{"formula": "anatase (TiO2)", "case": "point defect Sb_Ti, charge state +1", "xc": "r2SCAN", "remark": "such values missed their lab check, which had only other elements", "initial-state Ti 2p core-level binding-energy shift relative to the perfect crystal, averaged over 4 atoms 3.1 Å from the defect center [eV]": 0.07, "initial-state Ti 2p core-level binding-energy shift relative to the perfect crystal, averaged over 4 atoms 3.8 Å from the defect center [eV]": 0.10}